According to r²SCAN+rVV10, the band of the N-H stretch of weakly hydrogen-bonded NH bonded to Hf and Si (one mode per cell) at the reacting site after the step N-H* + Hf(NMe2)4 → N-Hf(NMe2)3* + HNMe2 on (0001)-oriented β-Si3N4 with 6.0 NH2 and 6.0 NH surface species per nm² (lateral cell size 1.5 nm²) (remark: not checked against measurements; the product may have lower forms) has an out-of-plane IR intensity per cell of 4.2 km/mol.
According to LAK on r²SCAN geometries, a Ga atom (bonded to 5 O; to 4 O without the defect; 2.39 Å from the defect) at an O vacancy (charge +2; the missing O was bonded to 2 In and 1 Ga; nearest metals In at 2.3 Å, In at 2.3 Å, Ga at 2.4 Å, Zn at 2.6 Å and Zn at 3.4 Å) in amorphous In-Ga-Zn oxide (In:Ga:Zn = 4:2:3) (remark: such values missed their lab check; a learned potential made the glass) has a gallium-71 quadrupolar coupling C_Q of 31.1 MHz.
According to rev-vdW-DF2//r²SCAN+rVV10, the etch step (*Si)GeH3 + H2O(g) → *SiH + GeH3(OH)(g) (H2O breaking the last Ge-Si back bond) on H/Si(111) at a coverage of one H on every top-layer Si atom (periodic slab with a lateral area of 1.15 nm²) (remark: not checked against measurements) has an energy of adsorption before reaction (negative = favourable) of -0.11 eV, an energy of the separated products relative to the separated reactants of 0.41 eV, a final-state energy relative to the separated reactants (products still adsorbed) of 0.20 eV and a desorption energy E_des of the volatile product of 0.21 eV.
According to RPBE on rescaled rev-vdW-DF2 geometries, a single Ag_Si defect in the first atomic layer of Co/Si-terminated CoSi(100) (remark: the same calculation in rev-vdW-DF2 missed its lab check on pure metals; the clean slab may be magnetic) has an Ag_Si defect formation energy with chemical potentials from solid Ag and solid Si of 1.71 eV.
According to r²SCAN+rVV10, the reaction Ru(EtCp)2 → C14H17Ru* + H* (by C-H scission; Ru(EtCp)2 = bis(ethylcyclopentadienyl)ruthenium) at a full inhibitor layer of methanesulfonic acid (bound by MeSO3H → CH3SO3* + ½ H2; 5.7 per nm²), less one molecule per cell, on clean (0001) surface of ruthenium (lateral cell area: 1.57 nm²) has an atoms-in-molecules (AIM) charge of the reacting Ru atom at the transition state of 0.16 e, an atoms-in-molecules (AIM) charge of the reacting C atom at the transition state of -0.19 e and an atoms-in-molecules (AIM) charge of the reacting H atom at the transition state of -0.09 e.
According to transition-state theory on r²SCAN+rVV10, MoCl5 adsorbed on a full inhibitor layer of (dimethylamino)trimethylsilane (bound by SiMe3(NMe2) + H* → SiC3H9* + C2H7N; 2.8 per nm²), less one molecule per cell, on amorphous SiO2 with 4.1×10¹⁴ OH/cm² (lateral cell area 1.45 nm², under 10 Pa of gas) (remark: not checked against measurements; one patch of a glass that a learned potential made; the slab has a lower form; with estimated vibrations) has a log10 of the equilibrium site occupancy (fraction of sites) by the intact molecule at 400 °C, neglecting reactions of -8.6.
At the RPBE level, Cu at the Mo(110)/α-quartz SiO2(0001) coincidence interface with O-terminated SiO2 (1 solute per 1.19 nm², 17:6 surface unit cell match, twist angle 4.7°, SiO2 strain -0.9% and -4.3%) (remark: not checked against measurements; an idealized interface, with no sites tried inside the SiO2; the partner has distorted) shows a solute binding energy at the most stable site relative to a substitutional site in bulk Mo, negative if bound of -1.14 eV.
According to r²SCAN+rVV10, an N atom (bonded to 2 C and Ti; one of 4 alike) of gaseous tetrakis(dimethylamido)titanium (Ti(NMe2)4) (isolated molecule) has a shortest N–C bond length of 1.44 Å, a largest bonded N–C distance of 1.45 Å and a N–Ti bond length of 1.91 Å.